RPBE//rev-vdW-DF2 predicts that chd adsorbed on Ru(0001) precovered with 5.9 Cl per nm² (1.02 nm² cell, chd: 1,3-cyclohexadiene) (remark: the same calculation in rev-vdW-DF2 missed its lab check on clean surfaces) has an adsorption energy (negative values indicate binding) of 1.00 eV and an adsorption energy penalty vs. the clean surface (positive = weaker binding) of 1.72 eV.
rev-vdW-DF2 gives Co(iPr-amd)2 adsorbed on Si-terminated CoSi2(111) precovered with 6.1 Co per nm² (1.49 nm² cell, iPr-amd: N,N'-diisopropylacetamidinate) (remark: this method missed its lab check on clean surfaces; the program warned about an electronic state) an adsorption energy (negative values indicate binding) of -3.88 eV.
rev-vdW-DF2 gives Si2H6 adsorbed on Si-terminated tetragonal MoSi2(112) precovered with 14.5 F per nm² (1.24 nm² cell) (remark: this method missed its lab check on clean surfaces; the surface itself rearranges; the layer rearranges into a lower form than its reference; may include a further rebuilding of the surface) an adsorption energy (negative values indicate binding) of -0.48 eV and an adsorption energy penalty vs. the clean surface (positive = weaker binding) of -0.09 eV.
HSE06-D3//r2SCAN+rVV10 predicts that HCHO adsorbed on the clean m-ZrO₂(1̄11) surface (coverage 0.75 × 10¹⁴ cm⁻², molecular state) (remark: a bond of the surface opens) has an E_ads (negative for stable adsorption) of -1.96 eV.
HSE06-D3//r2SCAN+rVV10 predicts that adsorbed N₂O on rutile SnO₂(110) after fluorination to 4.7 terminal plus 4.7 bridging F per nm² (coverage 0.78 × 10¹⁴ cm⁻², molecular state) (remark: not checked against measurements; depends on the slab's thickness) has an E_ads (negative for stable adsorption) of -0.26 eV.
optB88-vdW//rev-vdW-DF2 predicts that SiH4 adsorbed on Ni/Si-terminated NiSi(111) precovered with 1.3 iPr-amd per nm² (1.54 nm² cell, iPr-amd: N,N'-diisopropylacetamidinate) (remark: the same calculation in rev-vdW-DF2 missed its lab check on clean surfaces; an adsorbed state may be short-lived) has an adsorption energy (negative values indicate binding) of -0.42 eV.
ωB97M-V//r2SCAN+rVV10 gives EtSH adsorbed on fluorinated α-Al2O3(1-102), with 8.2 terminal F and 8.2 bridging F per nm² (coverage 0.82 × 10¹⁴ cm⁻², molecular state) (remark: not checked against measurements; the surface is metastable, as it has a lower form; a bond of the surface opens) an E_ads (negative for stable adsorption) of -0.78 eV.
r2SCAN+rVV10//rev-vdW-DF2 predicts that H₂O on Me-amd-precovered Ir(111) (2.5 Me-amd/nm²) (1.61 nm² cell, Me-amd: N,N'-dimethylacetamidinate) (remark: the same calculation in rev-vdW-DF2 missed its lab check on clean surfaces) has an adsorption energy (negative values indicate binding) of -0.62 eV.
vdW-DF2 gives TiN(111) with a full layer of F in place of the next N layer, with adsorbed ZrCl₄ (coverage 1.08 × 10¹⁴ cm⁻², molecular state) (remark: not checked against measurements; an idealized termination; at best metastable, as a reacted form is lower in r2SCAN+rVV10) an E_ads (negative for stable adsorption) of -0.42 eV.
RPBE//rev-vdW-DF2 predicts that Mo(CH₂CHCHCH₂)₃/Mo(110) (remark: the same calculation in rev-vdW-DF2 missed its lab check; some starts fell apart, so it may be short-lived) has an adsorption energy (negative values indicate binding) of -3.44 eV.
rev-vdW-DF2 predicts that atomic I coadsorbed with a pre-existing CO adlayer (3.0 nm⁻²) on Si-terminated Mo₃Si(110) (surface cell area 1.35 nm²) (remark: this method missed its lab check on clean surfaces) has an adsorption energy (negative values indicate binding) of -2.63 eV and an adsorption energy penalty vs. the clean surface (positive = weaker binding) of -0.07 eV.
HSE06-D3//r2SCAN+rVV10 gives dicobalt hexacarbonyl tert-butylacetylene adsorbed on chlorinated rutile TiO2(110), with 2.6 terminal Cl and 2.6 bridging Cl per nm² (coverage 0.44 × 10¹⁴ cm⁻², molecular state) (remark: not checked against measurements; depends on the slab's thickness) an E_ads (negative for stable adsorption) of -1.47 eV.
r2SCAN+rVV10//rev-vdW-DF2 predicts that Al(N(CH3)2)2(acac) adsorbed on Al/Cu-terminated θ-CuAl2(101) (acac: acetylacetonate) (remark: the same calculation in rev-vdW-DF2 missed its lab check) has an adsorption energy (negative values indicate binding) of -2.56 eV and an E_form (ref. Al(s), CH₄(g), H₂O(g), NH₃(g), H₂(g)) of 5.33 eV.
ωB97M-V//r2SCAN+rVV10 predicts that adsorbed ZrCl₄ on Ge(111):H with every surface Ge site bearing one H (coverage 0.80 × 10¹⁴ cm⁻², molecular state) (remark: not checked against measurements) has an E_ads (negative for stable adsorption) of -0.50 eV.
HSE06-D3//r2SCAN+rVV10 gives atomic N adsorbed on bare Si(111), with adatoms and rest atoms (2×2) (surface coverage 0.65 /nm²) (remark: the same calculation in r2SCAN+rVV10 missed its lab check) an E_ads (negative for stable adsorption) of -5.19 eV and an adsorption energy referenced to half a gas-phase N₂ molecule of -0.28 eV.
ωB97M-V//r2SCAN+rVV10 predicts that SiMe3(NHSiMe3) adsorbed on a free monolayer of WS2 (coverage 0.72 × 10¹⁴ cm⁻², molecular state) (remark: not checked against measurements) has an E_ads (negative for stable adsorption) of -0.66 eV.
ωB97M-V//r2SCAN+rVV10 gives hexafluorobutadiene adsorbed on GaN(0001), with OH on three in four of the top Ga atoms and H2O on the rest (coverage 0.95 per nm², intact) (remark: not checked against measurements; the slab has an unscreened polarization field; the surface is metastable, as it has a lower form; at best metastable, as a reacted form is lower in r2SCAN+rVV10) an E_ads (negative for stable adsorption) of -0.45 eV.
r2SCAN+rVV10 predicts that OH adsorbed on a free monolayer of MoSe2 (coverage 0.66 per nm², intact) (remark: not checked against measurements; at best metastable, as a reacted form is lower in r2SCAN+rVV10) has an E_ads (negative for stable adsorption) of -0.60 eV.
rev-vdW-DF2 predicts that Rh(MeCp)(chd) adsorbed on Rh(211) precovered with 7.9 O per nm² (1.78 nm² cell, chd: 1,3-cyclohexadiene) (remark: this method missed its lab check on clean surfaces; the layer rearranges into a higher form than its reference, and a lower one may exist; an adsorbate's ring lies on the surface, and has nearly left its metal) has an adsorption energy (negative values indicate binding) of -1.24 eV.
optB88-vdW//rev-vdW-DF2 gives SiCl₄* on CsCl-structured RuSi(110), Ru/Si-terminated, precovered with 14.4 Si nm⁻² (surface cell area 0.97 nm²) (remark: the same calculation in rev-vdW-DF2 missed its lab check on clean surfaces) an adsorption energy (negative values indicate binding) of -0.54 eV and an adsorption energy penalty vs. the clean surface (positive = weaker binding) of -0.03 eV.
r2SCAN+rVV10//rev-vdW-DF2 predicts that SiCl4 adsorbed on Si-terminated NbSi2(10-12) precovered with 9.1 Cl per nm² (1.53 nm² cell) (remark: the same calculation in rev-vdW-DF2 missed its lab check on clean surfaces; the surface itself rearranges; the layer rearranges into a lower form than its reference; the layer has a lower arrangement that the search missed; the search may have missed a lower arrangement of the layer; may include a further rebuilding of the surface) has an adsorption energy (negative values indicate binding) of -0.39 eV and an adsorption energy penalty vs. the clean surface (positive = weaker binding) of 0.02 eV.
rev-vdW-DF2 predicts that SiHCl3 adsorbed on Si-terminated TaSi2(10-12) precovered with 15.7 F per nm² (1.53 nm² cell) (remark: this method missed its lab check on clean surfaces; the surface itself rearranges; the layer rearranges into a lower form than its reference; the layer has a lower arrangement that the search missed; the search may have missed a lower arrangement of the layer; may include a further rebuilding of the surface) has an adsorption energy (negative values indicate binding) of -0.38 eV.
r2SCAN+rVV10 gives CF₄ adsorbate on a hydroxylated In₂O₃(111) surface (bixbyite structure) with a bridging OH coverage of 3.4 per nm² (coverage 0.56 × 10¹⁴ cm⁻², molecular state) (remark: not checked against measurements) an E_ads (negative for stable adsorption) of -0.35 eV.
r2SCAN+rVV10//rev-vdW-DF2 gives adsorbed AlCl₃ on RhAl(110) (mixed Al/Rh termination, Cl precoverage 5.9 nm⁻²) (surface cell area 1.01 nm²) (remark: the same calculation in rev-vdW-DF2 missed its lab check on clean surfaces; an adsorbed state may be short-lived) an adsorption energy (negative values indicate binding) of -1.15 eV.
rev-vdW-DF2 predicts that Al(C₂H₅)₃ adsorbed at 8.8 Cl nm⁻² precoverage on the Al-terminated γ-TiAl(110) surface (surface cell area 1.37 nm²) (remark: this method missed its lab check on clean surfaces; the surface itself rearranges; the layer rearranges into a lower form than its reference; an adsorbed state may be short-lived; the search may have missed a lower arrangement of the layer; may include a further rebuilding of the surface; the layer is metastable) has an adsorption energy (negative values indicate binding) of -0.66 eV.
r2SCAN+rVV10//rev-vdW-DF2 predicts that SiCl₄ adsorbed on Si-terminated MnP-type RhSi(011) (axes b < a < c) precovered with 7.6 Cl per nm² (surface cell area 1.58 nm²) (remark: the same calculation in rev-vdW-DF2 missed its lab check on clean surfaces) has an adsorption energy (negative values indicate binding) of -0.36 eV and an adsorption energy penalty vs. the clean surface (positive = weaker binding) of 0.15 eV.
RPBE-D3//r2SCAN+rVV10 gives CF₄/hydroxylated m-HfO₂(001), bridging OH density 7.6 nm⁻² (coverage 0.95 × 10¹⁴ cm⁻², molecular state) (remark: not checked against measurements) an E_ads (negative for stable adsorption) of -0.16 eV.
RPBE-D3//r2SCAN+rVV10 gives ZnEt2 adsorbed on fluorinated wurtzite ZnO(0001), with 5.6 bridging F per nm² (coverage 0.92 × 10¹⁴ cm⁻², molecular state) (remark: not checked against measurements; the slab has an unscreened polarization field; a bond of the surface opens) an E_ads (negative for stable adsorption) of -1.30 eV.
optB88-vdW//rev-vdW-DF2 gives NiCl2 adsorbed on Ni-terminated δ-Ni2Si(100) (axes b < a < c) precovered with 22.9 Ni per nm² (1.05 nm² cell) (remark: the same calculation in rev-vdW-DF2 missed its lab check on clean surfaces; a bond is so stretched that an adsorbate may be little more than its pieces; an adsorbed state may be short-lived; it may split as it lands) an adsorption energy (negative values indicate binding) of -4.15 eV and an adsorption energy penalty vs. the clean surface (positive = weaker binding) of -0.36 eV.
rev-vdW-DF2//r2SCAN+rVV10 predicts that enol-Hacac adsorbed on clean InAs(110) (coverage 0.64 × 10¹⁴ cm⁻², molecular state) (remark: the same calculation in r2SCAN+rVV10 missed its lab check) has an E_ads (negative for stable adsorption) of -0.81 eV.
rev-vdW-DF2 gives the Co(CO)₃(NO) adsorbate on the Co/Si-terminated CoSi(100) slab with a pre-existing Si adlayer of 13.7 atoms nm⁻² (surface cell area 1.17 nm²) (remark: this method missed its lab check on clean surfaces; an adsorbed state may be short-lived) an adsorption energy (negative values indicate binding) of -1.74 eV.
r2SCAN+rVV10 predicts that TaCl5 adsorbed on 4H-SiC(0001), with one H on each top Si atom (coverage 1.02 per nm², intact) (remark: not checked against measurements) has an E_ads (negative for stable adsorption) of -0.34 eV.